{"formula": "electron-impact ion-pair formation from gas-phase WCl₂Br₂ giving WClBr₂⁺ and Cl⁻", "xc": "CCSD(T)//ωB97X-D3(BJ)", "remark": "not checked against measurements; a ground state's spin is unsure", "Eth (thermochemical, 0 K) [eV]": 8.32}
{"formula": "tetragonal (P42/nmc) Hf0.5Zr0.5O2 with Gd on 6.25% of the cation sites and compensating vacancies on 1.56% of the O sites", "case": "clamped to the polar phase's (001) plane at +1% biaxial strain, in its own lowest orientation, one quasi-random Hf15Zr15Gd2O63 cell", "xc": "DFT-LDA", "remark": "the same calculation in r2SCAN+rVV10 missed its lab check; the tetragonal cell is distorted, and is tetragonal only on average", "ΔE relative to the polar Pca2_1 film [meV per formula unit]": 23.7}
{"formula": "the reaction Mo(CH2CHCH2)Cp(CO)2* → Mo(CH2CHCH2)(CO)2* + (Cp)* on Mo(110) precovered with 11.4 H per nm²", "case": "1.75 nm² cell", "xc": "r2SCAN+rVV10//rev-vdW-DF2", "remark": "the same calculation in rev-vdW-DF2 missed its lab check on clean surfaces' barriers; a lower path may have been missed; only an estimate, as no saddle converged; DFT didn't follow the whole path", "transition-state energy referenced to the vapor-phase reactant [eV]": -0.12}
{"formula": "gas-phase reaction InF(OH)₂⁻ → In(OH)₂⁻ + F", "xc": "ωB97M-V//ωB97X-D3(BJ)", "remark": "not checked against measurements", "dissociation energy D_0 [eV]": 3.84}
{"formula": "Ru(0001) surface with a monolayer of hydrogen adsorbed at fcc hollow sites", "case": "N atom (bonded to 2 H and N, and to Ru of the surface) of intact adsorbed N2H4, at a coverage of 0.99/nm²", "xc": "RPBE ΔSCF on r2SCAN+rVV10 geometries", "N 1s XPS peak position on a Fermi-referenced binding-energy scale calibrated with one measured line [eV]": 400.35}
{"formula": "Cl/TiN(100) with 2.8 Cl atoms nm⁻² adsorbed on the originally clean surface", "case": "surface area of 0.71 nm² per cell", "xc": "rev-vdW-DF2//r2SCAN+rVV10", "electron work function [eV]": 5.38, "work function change relative to the unmodified surface [eV]": 2.19}
{"formula": "W(110) with 8.0 F/nm² on the terrace", "case": "etch step *WO2 + *F → WO2F(g) (the W is an adatom, and takes F from the terrace), surface area of 1.13 nm² per cell", "xc": "RPBE//r2SCAN+rVV10", "remark": "not checked against measurements; a higher saddle may lie on the way", "Ea [eV]": 1.04, "energy barrier of the back reaction from the adsorbed products [eV]": 1.11}
{"formula": "reactant complex of the gas-phase reaction Hf(CH3O)3Cp + Si(OH)(CH3)(OSiH3)2 → Hf(OSi(CH3)(OSiH3)2)(CH3O)2Cp + CH3OH", "case": "singlet; second reactant: a molecular model of a silanol beside a methyl; surface modeled: a low-k organosilicate", "xc": "PW6B95-D3(BJ)//ωB97X-D3(BJ)", "remark": "not checked against measurements", "enthalpy change from the free reactants at 298 K [kJ mol⁻¹]": -62.5}
{"formula": "gaseous SiH3(vinyl)", "case": "name: vinylsilane", "xc": "ωB97M-V without VV10//ωB97X-D3(BJ)", "dipole moment [D]": 0.74}
{"formula": "otherwise clean 1 ML Ge/Si(001)-(2×1)", "case": "reaction H* + H* → H2(g) (recombinative desorption) at neighbouring atoms of two dimers in one row (Ge-H and Ge-H), A = 2.36 nm² per surface cell", "xc": "transition-state theory on r2SCAN+rVV10", "remark": "this method missed its lab check on barriers; a state with two lone dangling bonds may have a lower, spin-polarized form", "log10 k (s⁻¹) for barrier crossing from the initial state of the path, 400 °C": 2.7, "log10 k (s⁻¹) for barrier crossing from the initial state of the path, 600 °C": 5.1, "log10 k (s⁻¹) for barrier crossing from the initial state of the path, 800 °C": 6.7, "log10 k (s⁻¹) for barrier crossing from the initial state of the path, 1000 °C": 7.7}
{"formula": "amorphous Al2O3 with 7.2 OH per nm²", "case": "N atom (bonded to 2 C, and to Al of the surface) of intact adsorbed pyridine, coverage 0.90 per nm²", "xc": "PBEsol ΔSCF on r2SCAN+rVV10 geometries", "remark": "one small patch, and a learned potential made the glass; the surface is metastable, as it has a lower form", "N 1s core-level binding energy (CLBE, from the surface's pre-adsorption vacuum level, aligned to one measured peak) [eV]": 405.57}
{"formula": "HfO2", "sg": "P42/nmc", "case": "C on Hf's site", "xc": "DD-RSH-CAM", "remark": "this charge state isn't settled", "nearest-neighbour distance dNN of C (neighbour: O), charge +4 [Å]": 1.25, "Δr(C) from the lattice site, q = +4 [Å]": 1.45, "nearest-neighbour distance dNN of C (neighbour: O), charge +3 [Å]": 1.25, "Δr(C) from the lattice site, q = +3 [Å]": 1.35, "nearest-neighbour distance dNN of C (neighbour: O), charge 0 [Å]": 1.25, "Δr(C) from the lattice site, q = 0 [Å]": 1.36}
{"formula": "(0001)-oriented wurtzite Al₀.₆₇Sc₀.₃₃N between shorted (111)-oriented platinum electrodes", "case": "8 cation planes thick, ordered alloy with zigzag chains of the rarer cation, fcc Pt strained to fit the film, abrupt single-domain model, with 1/3 H added for each outermost cation at its top interface, polarized toward the top interface, planes counted from the interface that the polarization points away from", "xc": "r2SCAN+rVV10", "remark": "not checked against measurements", "mean Bader charge per cation in cation plane 7 [e]": 2.23, "mean Bader charge per cation in cation plane 8 [e]": 2.19}
{"formula": "amorphous In-Ga-Zn oxide (In:Ga:Zn = 2:1:1)", "case": "O atom (bonded to 4 In; 3.86 Å from the defect) at an O vacancy holding two H (charge +2; as one H on metal and a hydroxyl; the missing O was bonded to 1 In, 1 Ga and 1 Zn; nearest metals Ga at 1.8 Å, Zn at 2.1 Å, In at 2.1 Å, Ga at 3.0 Å and Zn at 3.6 Å)", "xc": "LAK on r2SCAN geometries", "remark": "such values missed their lab check; a learned potential made the glass; includes a lasting rearrangement of the glass", "¹⁷O quadrupolar coupling constant C_Q [MHz]": -2.41}
{"formula": "bond cleavage in CH₃CH* to yield CH₃* and CH* on the Si-terminated TiSi(210) slab (bulk cell with b < c < a)", "xc": "harmonic transition-state theory on RPBE//rev-vdW-DF2", "log10 of the forward rate constant in s⁻¹ at 200 °C": -2.9, "log10 of the forward rate constant in s⁻¹ at 300 °C": 0.1, "log10 of the forward rate constant in s⁻¹ at 400 °C": 2.2, "log10(k_rev/s⁻¹) at 300 °C, per site at unit coverages": 4.7}
{"formula": "amorphous InGaZnO₄ (a-InGaZnO₄)", "case": "O atom (bonded to 1 In, 1 Ga and 2 Zn; 3.94 Å from the defect) at an O vacancy (charge 0; the missing O was bonded to 1 In, 1 Ga and 1 Zn; nearest metals In at 1.6 Å, Ga at 1.6 Å, Zn at 2.7 Å, Zn at 3.1 Å and Ga at 3.4 Å)", "xc": "r²SCAN", "remark": "not checked against measurements; a learned potential made the glass; with the core hole its sign may differ", "initial-state chemical shift of the O 1s binding energy from its mean in the defect-free film [eV]": 0.06, "initial-state O 1s core-level binding energy shift relative to the same atom in the defect-free structure [eV]": -0.15}
{"formula": "a-SiO₂ with a surface OH coverage of 4.1 per nm²", "case": "reaction O-H* + Zr(NMe2)4 → O-Zr(NMe2)3* + HNMe2 (Zr(NMe2)4 = tetrakis(dimethylamido)zirconium) at a full inhibitor layer of (dimethylamino)trimethylsilane (bound by SiMe3(NMe2) + H* → SiC3H9* + C2H7N; 2.8 per nm²), less one molecule per cell,, A = 1.45 nm² per cell", "xc": "rev-vdW-DF2//r2SCAN+rVV10", "remark": "not checked against measurements; one patch of a glass that a learned potential made; the slab has a lower form", "reaction energy to the adsorbed products, relative to the separated reactants [eV]": -1.56, "ΔE_rxn (separated reactants → separated products) [eV]": -0.77}
{"formula": "gaseous Zr(SiH3)(OMe)3", "case": "name: trimethoxo(silyl)zirconium", "xc": "ωB97M-V without VV10//ωB97X-D3(BJ)", "dipole moment [D]": 4.23}
{"formula": "dissociative electron attachment to gas-phase MoCl₂Br₂ yielding MoCl₂Br⁻ + Br", "xc": "ωB97M-V//ωB97X-D3(BJ)", "remark": "not checked against measurements", "Eth (thermochemical, 0 K) [eV]": 0.01}
{"formula": "O vacancy in the vicinity of the a-InGaZnO₄/a-HfO₂ interface", "case": "a-HfO₂ side, 1.8 Å from interface 1, site with 3 Hf nearest neighbors, Fermi level at the valence band maximum of a-InGaZnO₄, O₂ molecule reference", "xc": "HISS", "remark": "one site in one model; a lower structure may be missing; not checked against measurements", "ΔHf (q = +2) [eV]": -2.90}
{"formula": "H_i in a stack of amorphous Al₂O₃ between Mo(110) electrodes at 6.2 excess O per square nanometre", "case": "1.1 Å from the terminating plane of the electrode at interface 1, density per area 8.9×10¹³ cm⁻²", "xc": "HSE", "remark": "one site in one model; only its sign was checked against measurements", "electron injection barrier shift (positive = EWF increase) [eV]": 0.01}
{"formula": "Mg and Hf co-doped wurtzite AlN (25% and 25% of cation sites, respectively)", "case": "fully relaxed Al₂₄Mg₁₂Hf₁₂N₄₈ supercell, one special quasi-random structure", "xc": "HSE", "remark": "the same calculation in r2SCAN+rVV10 missed its lab check", "squared thickness-mode coupling factor k_t² [%]": 35.3}
{"formula": "gaseous PdBr", "case": "name: palladium monobromide", "xc": "ωB97M-V//ωB97X-D3(BJ)", "Pd 4d weight in the excess-electron MO of the relaxed anion [%]": 70, "Br 4p weight in the excess-electron MO of the relaxed anion [%]": 16, "Pd 5s weight in the excess-electron MO of the relaxed anion [%]": 8, "residual weight of the relaxed anion's extra-electron orbital after projecting out the occupied free-atom shells [%]": 5, "r_rms (added-electron orbital, anion at its optimized geometry) [Å]": 1.5}
{"formula": "single W adatom on a single pseudomorphic layer of Ru on Rh(111)", "xc": "RPBE", "remark": "the same calculation in r2SCAN+rVV10 missed its lab check on metal adatoms; the added element's arrangement is assumed", "adsorption energy referenced to the isolated gas-phase atom (negative if bound) [eV]": -6.723}